PBE predicts that LiCuCl2 (P3m1) has a bulk modulus K of 34 GPa.
PBEsol gives AgCu5Sn2 (Amm2) a bulk modulus K of 122 GPa.
PBEsol gives Sr2SnTiO6 (P4/mmm) a bulk modulus K of 170 GPa.
PBE predicts that Na2TaAsO6 (R-3) has a bulk modulus K of 160 GPa.
PET-OMAD-S (machine-learned potential) gives ordered Hf0.5Ti1.5N (Amm2) a bulk modulus K of 194 GPa.
PBE predicts that NaLi3Sb2Nb2O12 (R3) has a bulk modulus K of 127 GPa.
PBE gives cubic perovskite CsHgF3 a bulk modulus K of 49 GPa.
MACE-MPA-0 (machine-learned potential) predicts that MoSiC2 (P63mc) has a bulk modulus K of 167 GPa.